Calculated properties

Formula; Symmetry; Case; measured; Theory; Result
cubic MgO2; -; -; density = 3.3 g/cm³, cohesive energy = 303.6 kcal/mol (single crystal, atomization enthalpy at 298.15 K); r2SCAN; "density 3.31 g/cm³; cohesive energy 4.33 eV/atom"
MgSc6C2O6; Fm-3m, no. 225; ion: Cu, by: interstitial, directions: 1; -; a learned potential (on structures that it relaxed and DFT didn't); migration barrier for interstitial Cu along the easiest path, by a learned potential 4.92 eV
Sn2GeI6; Fdd2; -; -; r2SCAN+rVV10; volume 39.5 Å³/atom
LiFeO2; P63mc, no. 186; (10-10)-oriented surface; -; r2SCAN; surface energy 0.90 J/m2
AgHg2GaS4; I-42m, no. 121; (101)-oriented surface; -; r2SCAN; surface energy 0.29 J/m2
TaMnFeSi; F-43m, no. 216; -; -; r2SCAN; bulk modulus 271 GPa
Ba11PbBi8Te4O36; P1; -; -; r2SCAN; volume 16.5 Å³/atom
LiCoP2O7; C2; -; -; r2SCAN+U; "largest atomic moment 3.10 μB; magnetisation 0.00 T; lead of parallel spins over the best other order -16 meV per magnetic atom"